Formula	Space group	Functional	Calculated band gap [eV]
Nb5Pt3	Cmmm	HSE06	0.00